Computed values

Formula, Symmetry, Theory, Result
cobalt copper germanide Co2CuGe2, "Pmma, #51", "r2SCAN, from the optical spectrum", plasma energy of the free electrons 4.78 eV
Gd2WO6, P212121, r2SCAN+U, shear modulus 61 GPa; Young's modulus 161 GPa